Computed values

Task: estimate the r²SCAN result for the Al_Pt defect in Al3Pt2 in P-3m1, No. 164.
Answer: ΔV_rel, 135-site supercell 4.7 Å³ and Bader charge of the Al antisite atom 0.43 e

Task: estimate the r²SCAN result for the (Al_Ga–H_i) defect complex in α-gallium mononitride (most stable configuration of each charge state) (remark: not checked against measurements).
Answer: trace of the relaxation volume tensor for q = +1, E_F at the VBM 5.2 Å³, Ω_rel for q = +1 with E_F at the conduction-band minimum 11.0 Å³, change in formation energy per unit tensile biaxial strain in the (001) plane for charge state +1 with the Fermi level at the valence band maximum -86 meV/%, dE_f/dε for uniaxial stress ∥ [100] (ε > 0 in tension, q = +1, E_F = E_VBM, min. over orientations) -30 meV/% and max ∂E_form/∂ε for [100] uniaxial stress, tension positive, maximum taken over orientations, charge state q = +1, ε_F = VBM -28 meV/%

Q: What does r2SCAN (VASP) give for Mg on Al's site at the coherent twin boundary on (111) in Al in Fm-3m?
A: The relaxation volume at a bulk-like site far from the fault plane is 5.3 Å³.

Q: What does HSE give for interstitial He in HfO2 in Pca21 (in the lowest form on its migration path) (remark: a rival form or path lies close; not checked against measurements)?
A: The relaxation volume ΔV_rel of the 0 charge state is 4.2 Å³.

Task: estimate the RPBE result for the B_i defect in platinum (Pt) in Fm-3m, No. 225 (at the lowest point of the migration energy curve) (remark: the same calculation in PBEsol missed its lab check).
Answer: V_rel 9.6 Å³

Q: What does GGA-PBEsol give for Al on Co's site in fluorite-type CoSi2 in Fm-3m (remark: not checked against measurements)?
A: The V_rel is 10.6 Å³, the slope of the defect formation energy versus biaxial strain in the (001) plane (tensile positive) is -101 meV/% and the strain derivative of the defect formation energy under uniaxial tension along [100] is -31 meV/%.

Task: estimate the r²SCAN result for the (Mo_Ni–Vac_Ni) defect complex in MnP-type nickel monosilicide (at the lowest point of the migration energy curve) (remark: a rival form or path lies close; not checked against measurements).
Answer: V_rel 2.9 Å³

Task: estimate the RPBE result for the In_Si defect in CaF2-type nickel disilicide (remark: not checked against measurements).
Answer: V_rel 9.7 Å³, slope of the defect formation energy versus biaxial strain in the (001) plane (tensile positive) -49 meV/% and strain derivative of the defect formation energy under uniaxial tension along [100] -14 meV/%

Task: estimate the HSE result for Ga on Al's site in alpha-Al2O3 in R-3c (in its lowest form at each charge) (remark: not checked against measurements).
Answer: relaxation volume ΔV_rel of the 0 charge state 2.9 Å³, strain derivative of the formation energy in charge state 0 under tensile biaxial strain in the (001) plane -81 meV/% and ∂E_form/∂ε for [100] uniaxial loading with free lateral relaxation, tensile strain positive, charge 0 -28 meV/%

Task: estimate the HSE result for the Cl_C defect in 3C-carborundum in F-43m, No. 216 (most stable configuration of each charge state) (remark: not checked against measurements).
Answer: trace of the relaxation volume tensor for q = +3, E_F at the VBM 10.4 Å³, Ω_rel for q = +3 with E_F at the conduction-band minimum 9.2 Å³, change in formation energy per unit tensile biaxial strain in the (001) plane for charge state +3 with the Fermi level at the valence band maximum -200 meV/% and dE_f/dε (uniaxial stress ∥ [110], tensile ε > 0, q = +3, E_F = E_VBM) -106 meV/%

Q: What does r²SCAN give for interstitial Ca in wurtzite AlN in P63mc (in the lowest form on its migration path) (remark: not checked against measurements)?
A: The trace of the relaxation volume tensor for q = +2, E_F at the VBM is 19.9 Å³ and the Ω_rel for q = +2 with E_F at the conduction-band minimum is 33.3 Å³.

Q: What does GGA-PBEsol give for the Zn_Nb defect in columbium (Nb) in Im-3m, No. 229 (remark: this method missed its lab check)?
A: The V_rel is -3.6 Å³.

Task: estimate the DD-r2SCAN result for the H_i defect in diamond-cubic germanium (most stable configuration of each charge state).
Answer: trace of the relaxation volume tensor for q = -1, E_F at the VBM 4.5 Å³, Ω_rel for q = -1 with E_F at the conduction-band minimum -3.2 Å³, change in formation energy per unit tensile biaxial strain in the (001) plane for charge state -1 with the Fermi level at the valence band maximum -27 meV/%, dE_f/dε for uniaxial stress ∥ [110] (ε > 0 in tension, q = -1, E_F = E_VBM, min. over orientations) -14 meV/% and max ∂E_form/∂ε for [110] uniaxial stress, tension positive, maximum taken over orientations, charge state q = -1, ε_F = VBM -13 meV/%

Q: What does DD-r2SCAN give for the Li_Be defect in alpha-beryllium monoxide (most stable configuration of each charge state) (remark: not checked against measurements)?
A: The relaxation volume ΔV_rel of the 0 charge state is 5.7 Å³, the strain derivative of the formation energy in charge state 0 under tensile biaxial strain in the (001) plane is -198 meV/% and the ∂E_form/∂ε for [100] uniaxial loading with free lateral relaxation, tensile strain positive, charge 0 is -75 meV/%.

Q: What does HSE give for the S_i defect in c-elemental silicon (at the lowest point of the migration energy curve) (remark: the same calculation in r2SCAN missed its lab check)?
A: The relaxation volume ΔV_rel of the 0 charge state is 18.2 Å³.

Q: What does DD-r2SCAN give for Hf on In's site next to Zn on Ga's site in InGaZnO4 in P2/m (with its cations ordered, in its lowest form at each charge) (remark: not checked against measurements)?
A: The relaxation volume ΔV_rel of the 0 charge state is 1.8 Å³, the strain derivative of the formation energy in charge state 0 under tensile biaxial strain in the (001) plane is -32 meV/% and the ∂E_form/∂ε for [100] uniaxial loading with free lateral relaxation, tensile strain positive, charge 0 is -11 meV/%.